Simulation summary

Formula; Space group; Case; Functional; Remark; ⁷⁵As NQCC [MHz]
zincblende gallium(III) arsenide; F-43m; vacant As site, charge 0, spin 1/2, about Cs symmetry, nucleus: As with 4 Ga at 2.44 to 2.48 Å, 2.48 Å from the atom with the most spin, mean of 2 alike; PBEsol on HSE06 geometries; "this charge is never the stable one; the sign means little, as η is near 1"; 24.2